Calculated properties

We ran harmonic transition-state theory on RPBE//rev-vdW-DF2 on the reaction SiH3N(CH3)2* → SiH2N(CH3)2* + H* on Si-terminated tetragonal MoSi2(112) precovered with 1.8 C6H6 per nm² (1.65 nm² cell) (remark: the barrier may be too high, as the path starts above the reactants' lowest state; any barrier to entering the layer is left out; may be too fast, as any rise to the separated fragments isn't counted) and found that its log10 of the reaction probability per collision from the gas (300 °C, if the layer doesn't block it) is -12.8.
We ran HSE06 hybrid DFT on the complex formed by a substitutional fluorine impurity at the oxygen site and a substitutional tungsten impurity at the hafnium site (FO–WHf) in ordered Hf0.5Zr0.5O2 [Pc] (polar orthorhombic phase, Hf and Zr in alternate (001) planes, charge +1, spin 1, on the O site with 2 Hf and 1 Zr at a mean 2.11 Å, about C1 symmetry, nucleus: F with 1 W at 2.14 Å, 1 Hf at 2.29 Å and 1 Zr at 2.31 Å, part of the defect, 2.14 Å from the atom with the most spin) (remark: in a test radical the isotropic part was over 25% off the all-electron value) and found that its principal ¹⁹F hyperfine value (smallest in size) is -14.2 MHz, its principal ¹⁹F hyperfine value (middle in size) is 19.9 MHz, its principal ¹⁹F hyperfine value (largest in size) is 22.5 MHz and its core-polarization part of the isotropic ¹⁹F hyperfine coupling is -6.40 MHz.
When the reaction CH3CH2OH* → CH3CH2O* + H* on Ru(0001) precovered with 2.5 acac per nm² (1.59 nm² cell, acac: acetylacetonate) is calculated with harmonic transition-state theory on rev-vdW-DF2 (remark: this method missed its lab check on clean surfaces' barriers; an adsorbed state may be short-lived; the barrier may be too high, as the path starts above the reactants' lowest state), the log10 of the backward rate constant in s⁻¹ (300 °C, per site at unit coverages) is 2.1.
When a single W adatom on Mo(110) with Zr in a quarter of its top layer is calculated with r2SCAN+rVV10 (remark: the added element's arrangement is assumed), the distance to the nearest Mo atom (at the easiest hop's saddle) is 2.23 Å, the height above the clean surface's outermost atom (at the easiest hop's saddle) is 1.61 Å, the Bader charge (at the easiest hop's saddle) is -0.40 e and the magnitude of its Hirshfeld spin moment (at the easiest hop's saddle) is 0.00 μB.
We ran transition-state theory on HSE06-D3(BJ)//r2SCAN+rVV10 on the reaction O-H* + O-Mg(C5H5)* → (O)2Mg* + CpH (later ligand exchange; following O-H* + MgCp2 → O-Mg(C5H5)* + CpH; the grafted Mg is bonded to two O and one OH of the surface) on (-111) surface of monoclinic HfO2, hydroxylated with 2.3 terminal and 2.3 bridging OH per nm² (1.31 nm² surface cell) (remark: r2SCAN+rVV10 missed its lab check on barriers; the products lie above the transition state) and found that its log10 of the rate constant of crossing the barrier in s⁻¹ (100 °C) is -5.9, its log10 of the rate constant of crossing the barrier in s⁻¹ (200 °C) is -2.1, its log10 of the rate constant of crossing the barrier in s⁻¹ (300 °C) is 0.4 and its log10 of the rate constant of crossing the barrier in s⁻¹ (400 °C) is 2.1.
When interstitial sulfur (S(i)) diffusion in hexagonal VSi2 [P6_222] (in-plane (001) diffusion, fastest direction, S kicking Si out of its site) is calculated with r2SCAN + harmonic transition-state theory (remark: not checked against measurements; an unconverged hop may be higher; most of the impurity would be trapped at vacancies, so a measured diffusivity would be lower; reaching this path from the most stable site may cost more), the log10 of the diffusivity in m²/s (100 °C) is -15.4, the log10 of the diffusivity in m²/s (400 °C) is -11.5, the log10 of the diffusivity in m²/s (800 °C) is -9.7, the activation energy of diffusion (Arrhenius slope at 400 °C) is 0.64 eV and the log10 of the diffusion prefactor D0 in m²/s (400 °C) is -6.7.
When a substitutional titanium impurity at the zirconium site (TiZr) in monoclinic ZrO2 [P2_1/c] (net magnetization 1 μB (q = -1), 2 μB (q = -2)) is calculated with r2SCAN meta-GGA (remark: one charge would lose its carrier to a band), the mass-weighted displacement ΔQ between the charge states (-1/-2) is 0.99 amu^½ Å and the largest displacement of an atom between the charge states (-1/-2) is 0.08 Å.
When Au on Al's site in α-Al2O3 [R-3c] (net spin 2 μB at charge 0 and 1 μB at charge -1) is calculated with r2SCAN meta-GGA (remark: such values missed their lab check), the relaxation energy (charge 0, from the geometry of charge -1) is 1.27 eV, the Huang Rhys factor (charge 0, from the geometry of charge -1) is 32, the effective phonon energy (charge 0, along the 0/-1 configuration coordinate) is 31 meV, the relaxation energy (charge -1, from the geometry of charge 0) is 1.36 eV, the Huang Rhys factor (charge -1, from the geometry of charge 0) is 36 and the effective phonon energy (charge -1, along the 0/-1 configuration coordinate) is 30 meV.
We ran binary-encounter-Bethe (BEB) theory on Hartree-Fock orbitals with an ωB97M-V threshold on gaseous InHMeCl (name: chlorohydrido(methyl)indium) (remark: this method missed its lab check) and found that its peak total electron-impact ionization cross section is 10.5 Å².
When a substitutional iridium impurity at the gallium site (IrGa) in monoclinic Ga2O3 (charge +2, spin 1, on the Ga site with 6 O at a mean 2.00 Å, about Cs symmetry, nucleus: O with 1 Ir at 1.93 Å and 3 Ga at 1.94 to 2.22 Å, 1.93 Å from the atom with the most spin) is calculated with PBEsol on HSE06 geometries, the isotropic ¹⁷O hyperfine coupling a is -1.75 MHz, the axial ¹⁷O hyperfine coupling b (A∥ = a + 2b) is 4.58 MHz, the quadrupole coupling eQVzz/h of ¹⁷O is -3.53 MHz and the net spin on the atom (in its Voronoi cell) is 0.112 electrons.
When near-interfacial V_O in an amorphous Al2O3/SiO2 bilayer, both layers amorphous (0.9 Å into the amorphous SiO2 from interface 1, total charge 0, reaction: Si-Si + H2O → Si-OH + H-Si) is calculated with r2SCAN+rVV10 (remark: one path at one site in one model; an end point may not be fully relaxed; more than one step, with one saddle converged; not checked against measurements), the forward barrier is 1.94 eV.
When a free-standing fluorite-type CeO2 (Fm-3m) nanosheet with (100) faces and 6 cation layers (in-plane cell optimized, areas taken as A0 (as cut), no surface passivation) is calculated with r2SCAN+rVV10 (remark: not checked against measurements), the surface energy (mean of both faces) is 1.77 J/m², the energy relative to the bulk cubic (fluorite, Fm-3m) phase is 542.3 meV per cation and the magnitude of the difference between its faces' vacuum levels is 0.00 eV.
We ran DFT (PBEsol) on an SnS-type monolayer of SnGeSSe (Ge and Se above, Sn and S below) (relaxed from a polar start) (remark: not checked against measurements) and found that its lattice constant along the armchair axis is 4.115 Å, its lattice constant along the zigzag axis is 3.996 Å, its thickness between its outer atomic planes is 2.67 Å, its polar displacement of the metals along the armchair axis is 0.227 Å, its in-plane 2D polarization is 235 pC/m and its electrostatic potential step (vacuum above minus below) is -0.441 V.
When the recoil ejection of TiH from the surface of initially bare TiN(100), then modified (added H: 5.6 per nm²) (kick along the outward normal to the group TiH as a whole with ligands that it shared with its neighbours, which has 4 Ti-N and 3 H-Ti bonds to the surface and whose Ti lies 2.37 Å below the highest atom, 0.71 nm² cell at 0 K, one trajectory after a recoil of 9.044 eV) is calculated with r2SCAN molecular dynamics, the magnetic moment within the TiH's atomic spheres (at 97.67 fs) is 2.27 μB, the magnetic moment within the TiH's atomic spheres (at 127.53 fs) is 2.14 μB and the magnetic moment within the TiH's atomic spheres (at 161.4 fs) is 2.07 μB.
When Ti-doped m-HfO2 (P21/c), 6.25 cat% Ti (Hf30Ti2O64 SQS supercell, one configuration, matched to the polar phase's (001) plane at 0% biaxial strain, own lowest-energy orientation) is calculated with DFT (PBEsol) (remark: not checked against measurements), the energy relative to the polar Pca21 film is -57.9 meV per formula unit.
When the band of the bend of OH bonded to Al and In (the lower in wavenumber of 2 such; one mode per cell) at the reacting site before the step O-H* + O-AlCl2* → (O)2AlCl* + HCl (earlier: AlCl3 monomer binds at O-H and loses Cl as HCl) on a-InGaZnO4 (6.9 OH/nm²) (1.2 nm² supercell) is calculated with r2SCAN+rVV10 (remark: one small patch, and a learned potential made the glass; other bonds also changed, which the equation doesn't show), the share of the named motion in the band is 53 %.